Calculated properties

When Pd substituting for Ga in alpha-gallium nitride (charge -1, spin 1, about Cs symmetry, nucleus: Ga with 4 N at 1.91 to 1.95 Å, 3.19 Å from the atom with the most spin) is calculated with hybrid DFT (HSE06) (remark: the isotropic part lacks core polarization), the ⁶⁹Ga A-tensor eigenvalue of least magnitude is -8.72 MHz, the ⁶⁹Ga principal hyperfine coupling constant (second largest in magnitude) is -10.8 MHz and the principal value of A(⁶⁹Ga) with the greatest magnitude is -12.0 MHz.